Calculated properties

Within r2SCAN+rVV10, the etch step (*C)2(*CH)CH + H2O(g) → (*C)(*CH)CH(OH) + *CH (H2O breaking the C-C back bond) on (2×1)-reconstructed diamond(100) surface, each dimer carbon bonded to a single H (1.01 nm² supercell) (remark: charges from the smooth valence density) is found to have a summed Bader partial charge of the atoms supplied by the gas (transition state) of -0.49 e and a Σq_Bader (gas-derived atoms, products adsorbed) of -0.56 e.